[DD-RSH-CAM] cubic ordered Ga0.25Al0.75P (space group P-43m), Cr at the Al position, ordered phase of the alloy: distance from the Cr atom to its nearest neighbour, P (charge +1) = 2.37 Å, displacement of the Cr atom from the lattice site (charge +1) = 0.02 Å, distance from the Cr atom to its nearest neighbour, P (charge 0) = 2.40 Å, displacement of the Cr atom from the lattice site (charge 0) = 0.11 Å, distance from the Cr atom to its nearest neighbour, P (charge -1) = 2.45 Å, displacement of the Cr atom from the lattice site (charge -1) = 0.01 Å